How well do first-principles methods describe CuSeO4·5H2O (P-1)?

Curie-Weiss temperature: expt.: 0.05 K (paramagnetic Cu sublattice at (1/2,1/2,0) only, NMR) | calculated: r²SCAN+U+rVV10 -0.33 K
Density: expt.: 2.56 g/cm³; 2.559 g/cm³ (triclinic) | calculated: r²SCAN+rVV10 2.7 g/cm³; r²SCAN+U+rVV10 2.69 g/cm³
Formation energy: expt.: -1951 kJ/mol for CuSeO4(H2O)5, or -0.9629 eV/atom (formation enthalpy, triclinic); -466.96 kcal/mol for CuSeO4(H2O)5, or -0.96426 eV/atom (formation enthalpy, 298 K) | calculated: r²SCAN+U+rVV10 -1.014 eV/atom; r²SCAN+rVV10 -0.985 eV/atom